HSE12s+SOC predicts that Rb₂PtS₂ (Immm, no. 71) (same cell size and shape as K₂PtS₂) has a computed E_g^dir of 3.218 eV.
HSE06 predicts that CaTiN₂ (P4/nmm, no. 129) has a computed E_g^dir of 1.953 eV.
LDA gives trifluoroarsine (AsF₃) (Ama2, no. 40) a computed E_g^dir of 5.118 eV.
PBEsol gives ordered ZnS₀.₂₅Se₀.₅Te₀.₂₅ (I4̄2m, no. 121) (uniaxial [001] strain of -1%) a computed E_g^dir of 1.277 eV.
evGW0@r2SCAN gives ordered Cd₀.₅Mg₀.₅S₀.₅Se₀.₅ (P4̄m2, no. 115) a computed E_g^dir of 3.290 eV.
M06 predicts that LiBiOSe (P4/nmm, no. 129) (-2.25% isotropic strain within the (001) plane) has a computed E_g^dir of 3.417 eV.
PBEsol gives BeZn₃S₂Se₂ (Pm, no. 6) a computed E_g^dir of 1.814 eV.
MS2 gives MgCu₂GeTe₄ (I4̄2m, no. 121) (at 4 GPa) a computed E_g^dir of 0.555 eV.
PBEsol predicts that AgCNSe (Pnnm, no. 58) (same cell size and shape as AgCNS) has a computed E_g^dir of 1.950 eV.
TASK gives ordered MgS₀.₅Te₀.₅ (R3m, no. 160) (+4.5% isotropic strain within the (0001) plane) a computed E_g^dir of 3.894 eV.
PBEsol gives GeSi2 (P3m1) a computed E_g^dir of 1.166 eV.
GLLB-SC gives HgF2 (Pnma) (+3% uniaxial strain along [100], other dimensions held) a computed E_g^dir of 2.920 eV.
QSGW gives Sr₂HfS₄ (Pbam, no. 55) a computed E_g^dir of 3.059 eV.
LDA predicts that Ca3SnF2 (Cmcm) (+1.6% biaxial strain in the (001) plane) has a computed E_g^dir of 1.024 eV.
HSE06 predicts that ordered Mg₀.₅Hg₀.₅Se (R3̄m, no. 166) has a computed E_g^dir of 2.155 eV.
LDA predicts that InAlS₃ (R3m, no. 160) (+0.75% isotropic strain within the (0001) plane) has a computed E_g^dir of 1.734 eV.